(001)-oriented Mg<sub>2</sub>Pt<sub>4</sub>Si surface (P4/mmm), alternative termination
functional: r2SCAN
surface formation energy: 1.68 J/m2

NaMg<sub>2</sub>BiTe (Pnma)
functional: HSE06+D3
computed smallest direct band-gap energy E<sub>g</sub>,dir: 1.40 eV
density ρ: 4.82 g/cm3

(100)-oriented InVTe<sub>2</sub>O<sub>8</sub> surface (P2<sub>1</sub>/c)
functional: r²SCAN+rVV10
ionization potential: 7.41 eV

Mo<sub>3</sub>Au<sub>2</sub>Si<sub>6</sub> (Immm)
functional: r2SCAN
modulus of rigidity (G): 70.8 GPa
modulus of elasticity: 188 GPa

(103)-oriented SmIr<sub>2</sub>Si<sub>2</sub> surface (I4/mmm)
functional: r2SCAN
surface formation energy: 1.82 J/m2

Co<sub>16</sub>MoO<sub>4</sub>(TeO<sub>6</sub>)<sub>4</sub>(TeO<sub>3</sub>)<sub>3</sub> (P1)
functional: r²SCAN+U+rVV10
energy of exfoliation: 19.5 meV Å⁻²

Zr3GaBiN2 (Imm2)
functional: r2SCAN
density ρ: 8.26 g/cm3
cohesive energy E<sub>c</sub>: 5.70 eV per atom
Fermi-level density of states: 0.263 per eV per atom

Ca7Ag24AuF48 (Cmm2), (110) surface
functional: r2SCAN
surface formation energy: 0.42 J/m2